At the r2SCAN+rVV10 level, the (100) surface of Ca4P2O (I-42d) shows a surface energy σ of 0.6 J/m².
According to a learned potential, on slabs that it relaxed and DFT didn't, CaNiO3 (Pnma) has a ⟨γ⟩_Wulff (MLIP-relaxed slabs, not DFT-relaxed) of 1.05 J/m², a fractional contribution of the dominant facet family to the Wulff surface area, using MLFF-relaxed rather than DFT-relaxed slabs of 52 %, a flatness of the Wulff polyhedron based on surface slabs relaxed only with a machine-learned force field of 1.16, an elongation of the equilibrium crystal shape from slabs relaxed with a machine-learned potential rather than DFT of 2.2 and a Wulff shape sphericity (MLIP-relaxed slabs, no DFT relaxation) of 0.85.
According to r2SCAN+rVV10, NaLiZnSnS₄ (I4̄) (face: (0 0 1)) (remark: with most of the surface rearranged) has a contribution of {001} to the surface area of the equilibrium crystal shape (ECS) of 14 %.
At the r2SCAN meta-GGA level, a (0001)-oriented surface of PrPdSb (P6₃/mmc) shows an electron work function of 2.0 eV.
At the r2SCAN meta-GGA level, CaTi8O6 (P2/m) shows a formation energy from the elements of -2.3 eV/atom.
At the r2SCAN meta-GGA level, Cr₃Nb₉S₁₆ (P3̄m1) shows a formation energy from the elements of -1.2 eV/atom.
According to DFT (PBEsol), a (201̄)-oriented surface of Ti₅Ga₂ (P2₁/m) has a surface energy σ of 2.2 J/m².
At the r2SCAN meta-GGA level, NaTa₂N₃ (P3̄m1) shows a B0 of 175 GPa.
At the r2SCAN meta-GGA level, La₂FeB₁₀ (Pbam) shows a B0 of 183 GPa.
According to r2SCAN meta-GGA, Hf₃Ru₄Si (P4/mmm) has a net magnetic moment μ of 0.0 μ_B/atom.
According to r2SCAN meta-GGA, Cs₂Rh₄SiAs₃ (Amm2) has a shear modulus of elasticity of 33 GPa and a Young's modulus of elasticity of 82 GPa.
According to r2SCANh, Sc₂Te₃ (R3̄m) has a calculated smallest direct gap of 1.97 eV, a calculated energy gap including spin-orbit interaction of 1.03 eV, a mass density of 5.05 g/cm^3 and an energy above the lowest-energy combination of other phases of 59 meV per atom. In the lab, Sc2Te3 (phase not stated) shows a density of 5.29 g/cm³.
At the r2SCAN meta-GGA level, a (001)-oriented surface of Zr₂Te (P4/nmm) shows an electron work function of 4.0 eV.
At the r2SCAN meta-GGA level, a (112̄6)-oriented surface of ScTi₂Mo₂Tc₂ (R3̄m) shows a surface energy σ of 2.6 J/m².
According to r2SCAN+rVV10, PdRuIr2Te8 (P21/m) has a shear modulus of elasticity of 45 GPa and a Young's modulus of elasticity of 117 GPa.
According to r2SCAN meta-GGA, CsRb2Cu3(AsO4)2 (R-3m) has a formation energy from the elements of -1.4 eV/atom.
According to r2SCAN meta-GGA, CsAg₂VSe₃S (Ama2) has a net magnetic moment μ of 0.0 μ_B/atom.
At the r2SCAN meta-GGA level, a (100)-oriented surface of Be₂GaSi₂N₅ (P2₁) shows a surface energy σ of 2.1 J/m².
At the DFT (PBEsol) level, a (100)-oriented surface of La₂Tm₃Ru₂ (P1̄) shows an electron work function of 2.6 eV.
According to r2SCAN meta-GGA, PbPoO₃ (P2₁/c) has a B0 of 44 GPa.
At the r2SCAN meta-GGA level, a neutral Se vacancy in NaSr5GeSe5 (Pm) shows a ΔM_tot per vacancy of 0.00 Bohr magnetons.
At the r2SCAN meta-GGA level, Ti₁₀C₉Bi (P3m1) shows a cell volume per atom of 11 Å^3/atom.
According to r2SCAN+rVV10, HfSnO₄ (P2₁2₁2) has a formation energy from the elements of -2.9 eV/atom.
At the r2SCAN+U+rVV10 level, CuNiF₆ (R3̄) shows a cell volume per atom of 11 Å^3/atom.